First-principles data

r2SCAN+rVV10 predicts that monoclinic P21/c HfO2 (in-plane lattice fixed to the polar phase's (001) plane at +3% biaxial strain, most stable orientation of this phase) has a mean Bader charge of Hf of 2.72 e and a mean Bader charge of O of -1.36 e.
r2SCAN+rVV10 predicts that monoclinic P21/c Hf0.5Zr0.5O2 (epitaxially strained to the (001) plane of the polar phase at -3% biaxial strain, in its own lowest-energy orientation, single Hf16Zr16O64 SQS) has a mean Bader charge of Hf of 2.71 e, a mean Bader charge of Zr of 2.67 e and a mean Bader charge of O of -1.35 e.